DFT results

At the r2SCAN+rVV10 level, the (110) facet of cesium rubidium iron fluoride (Cs₂RbFeF₆) (Fm-3m) (thickness t = 13.0 Å) shows a surface energy γ of 0.42 J/m2.
At the DFT-HSE06 level, intermetallic CoCu (P3m1) shows a density of states within about 0.4 eV of the Fermi energy of 0.309 states/eV per atom, a spin polarization P close to the Fermi level of -29.12 % and a largest local spin magnetic moment μ_spin of 2.084 Bohr magnetons.
At the PET-MAD-S 1.6 (machine-learned potential) level, chalcopyrite CdSnSb₂ shows an average volume per atom of 34.9 Å³/atom.
According to PBEsol+DMFT, the (001) facet of tantalum niobium oxide (TaNb₂O₆) (P4₂/mnm) (thickness t = 17.5 Å) has a maximum long-time d-shell magnetic moment in the paramagnetic phase of 0.341 Bohr magnetons and a highest instantaneous on-site magnetic moment of the d electrons of 1.460 Bohr magnetons.
At the DFT-r2SCAN level, the (101) surface of Sc2TiZn3 (P4/mmm) (12.3 Å film) shows a surface energy γ of 1.83 J/m2.
At the DFT-PBEsol level, intermetallic PtAg₂Cu₄ (R3m) shows a ΔE_f of 0.03 eV atom⁻¹.
At the SCAN+rVV10 level, Sc2SbS (Pnma) (remark: doubtful: it includes the strain energy of another functional's geometry) shows a ΔE_f of -1.62 eV atom⁻¹.
At the AM05 level, an As-on-Te substitution (next to 3 Sb) in a sheet of ScSbSe₂Te (substituted fraction x = 1/6) shows a theoretical largest gap near E_F of 0.803 eV and a theoretical E_gap (HOMO-LUMO) of 0.000 eV.